Computed values

C-type Y2O3, V_O–V_O complex, charge +1, spin 1/2, about C2 symmetry, nucleus: Y with 5 O at 2.21 to 2.29 Å, 4.15 Å from the atom with the most spin, mean of 2 alike by DFT-HSE06 (remark: hardly checked against measurements for such a metal; the orbital term is left out, and may be large; the isotropic part lacks core polarization) => ⁸⁹Y hyperfine A-tensor eigenvalue of smallest magnitude -15.0 MHz, intermediate-magnitude principal value of the ⁸⁹Y hyperfine tensor -15.2 MHz, ⁸⁹Y principal hyperfine coupling constant (largest in magnitude) -24.0 MHz